When delta-Al3Ni2 (space group P-3m1) is calculated with HSE12, the N(E) within ~0.4 eV of E_F is 0.181 states/eV per atom.
When a C substitutional on S (C_S) in V5S4 (space group I4/m) (on 1 of 12 sublattice sites) is calculated with PBEsol, the N(E) within ~0.4 eV of E_F is 0.617 states/eV per atom.